Calculated properties

- zinc impurity at the CSL Σ9 (114)[1-10] symmetric tilt boundary in fcc copper, substituting on the most compressed Cu site, one solute atom per 1.08 nm²: r2SCAN (remark: this method missed its lab check) segregation energy from a substitutional site in bulk Cu (negative if bound) 0.01 eV